Computed values

Ru(0001)-p(2×2)-O (θ = 1/4, hcp sites), C atom (bonded to 3 H and Pt; one of 2 alike) of intact adsorbed Pt(MeCp)Me3, coverage = 0.99/nm2 by RPBE ΔSCF on r2SCAN+rVV10 geometries (remark: not checked against measurements; partly dissociated, with a bond stretched by over 18%) → core-level C 1s binding-energy shift (relative to C bonded to 3 H and Pt in gaseous Pt(MeCp)Me3, after adding the adsorbate-free surface's work function) -0.26 eV
SiO2 (amorphous, 4.1 surface OH per nm²), C atom (in a molecule with no bond to the surface; bonded to 2 C and Si) of intact adsorbed SiPh(OMe)3, coverage = 0.69/nm2 by PBEsol ΔSCF on r2SCAN+rVV10 geometries (remark: not checked against measurements; one small patch, and a learned potential made the glass; the surface is metastable, as it has a lower form) → core-level C 1s binding-energy shift (relative to C bonded to 2 C and Si in gaseous SiPh(OMe)3) -0.24 eV